| formula | symmetry | theory | formation energy from the elements [eV atom⁻¹] |
|---|---|---|---|
| MgZnSc4O8 | F-43m | PBEsol | -3.2 |